Simulation summary

Q: What does LDA give for NbTiSi₄ (space group F222, no. 22)?
A: The formation energy per atom is -0.65 eV/atom.

Q: What does GGA-PBE give for Ga4AsBi3 (space group Amm2)?
A: The formation energy per atom is -0.04 eV/atom.

Task: estimate the LAK result for Sn₂PdAu (space group P-31m, no. 162) (remark: doubtful: it includes the strain energy of another functional's geometry).
Answer: formation energy per atom -0.10 eV/atom

Q: What does MACE-MPA-0 (machine-learned potential) give for Nb₂BAs (space group P6₃/mmc, no. 194)?
A: The formation energy per atom is -0.68 eV/atom.